Computed values

| compound | symmetry | system | method | remark | γ_surf [J m-2] |
|---|---|---|---|---|---|
| antifluorite Na2Te(110) surface | - | 15.5 Å thick film | GGA-PBE | - | 0.3 |
| Ga2AlNP2(010) surface | #8 | 3.7 Å thick film | GGA-PBE | - | 0.5 |
| ordered W0.25Mo0.75(0001) surface | #166 | 5.5 Å thick film | PET-OMat-S (machine-learned potential) | - | 3.0 |
| WIrO4(100) surface | #65 | 13.2 Å thick film | r²SCAN | doubtful: it includes the strain energy of another functional's geometry | 1.9 |